Formula	System	Functional	Remark	Result
a-InGaZnO₄ at a low density of 5.53 g/cm³	nearest metal to an H on metal at an O vacancy holding one H (charge -1; with two electrons trapped on metals)	HSE06 on r2SCAN geometries	such values missed their lab check; a learned potential made the glass; some sites may ionize in a larger cell; some sites aren't minima in HSE06; some sites include a lasting rearrangement of the glass; most sites are probably less stable than at charge +1	average magnitude of C_Q(⁷¹Ga) over 15 such Ga sites 21.6 MHz; ⁷¹Ga QCC magnitude (C_Q), min. of 15 sites where the metal is Ga 11.2 MHz; maximum magnitude of C_Q(⁷¹Ga) over 15 such Ga sites 34.5 MHz; standard deviation (1σ) of the magnitude of the ⁷¹Ga quadrupolar coupling constant C_Q over 15 sites where that atom is Ga 7.1 MHz
amorphous Ga₂O₃ (a-Ga₂O₃)	metal with a share of the trapped electrons at interstitial H (charge -1; with two electrons trapped on metals)	r2SCAN	such values missed their lab check; a learned potential made the glass; some sites may ionize in a larger cell; most sites include a lasting rearrangement of the glass	average magnitude of C_Q(⁷¹Ga) over 60 such Ga sites 25.4 MHz; ⁷¹Ga QCC magnitude (C_Q), min. of 60 sites where the metal is Ga 9.9 MHz; maximum magnitude of C_Q(⁷¹Ga) over 60 such Ga sites 46.9 MHz; standard deviation (1σ) of the magnitude of the ⁷¹Ga quadrupolar coupling constant C_Q over 60 sites where that atom is Ga 6.4 MHz; average absolute C_Q of ⁷¹Ga, 45 sites with 3 O neighbours 25.7 MHz; average absolute C_Q of ⁷¹Ga, 14 sites with 4 O neighbours 23.1 MHz
amorphous oxide with a metal composition of In:Ga:Zn = 3:2:1	nearest metal to an H on metal at an O vacancy holding two H (charge +2)	r2SCAN	such values missed their lab check; a learned potential made the glass	average magnitude of C_Q(⁷¹Ga) over 4 such Ga sites 22.0 MHz; ⁷¹Ga QCC magnitude (C_Q), min. of 4 sites where the metal is Ga 16.5 MHz; maximum magnitude of C_Q(⁷¹Ga) over 4 such Ga sites 33.5 MHz; standard deviation (1σ) of the magnitude of the ⁷¹Ga quadrupolar coupling constant C_Q over 4 sites where that atom is Ga 7.8 MHz
amorphous oxide with a metal composition of In:Ga:Zn = 2:1:2	nearest metal to an H on metal at interstitial H (charge -1)	LAK on r2SCAN geometries	such values missed their lab check; a learned potential made the glass; some sites include a lasting rearrangement of the glass; most sites probably have a lower form	average magnitude of C_Q(⁷¹Ga) over 5 such Ga sites 16.1 MHz; ⁷¹Ga QCC magnitude (C_Q), min. of 5 sites where the metal is Ga 9.7 MHz; maximum magnitude of C_Q(⁷¹Ga) over 5 such Ga sites 23.0 MHz; standard deviation (1σ) of the magnitude of the ⁷¹Ga quadrupolar coupling constant C_Q over 5 sites where that atom is Ga 6.1 MHz
amorphous In-Ga-Zn oxide (In:Ga:Zn = 1:3:2)	nearest metal to an H on metal at an O vacancy holding one H (charge -1; with two electrons trapped on metals)	HSE06 on r2SCAN geometries	such values missed their lab check; a learned potential made the glass; some sites may ionize in a larger cell; some sites include a lasting rearrangement of the glass; most sites are probably less stable than at charge +1	average magnitude of C_Q(⁷¹Ga) over 15 such Ga sites 20.4 MHz; ⁷¹Ga QCC magnitude (C_Q), min. of 15 sites where the metal is Ga 9.1 MHz; maximum magnitude of C_Q(⁷¹Ga) over 15 such Ga sites 32.8 MHz; standard deviation (1σ) of the magnitude of the ⁷¹Ga quadrupolar coupling constant C_Q over 15 sites where that atom is Ga 7.7 MHz; mean absolute ⁷¹Ga quadrupolar coupling constant C_Q for the 11 GaO_3H_1 sites 22.2 MHz; mean absolute ⁷¹Ga quadrupolar coupling constant C_Q for the 4 GaO_4H_1 sites 15.5 MHz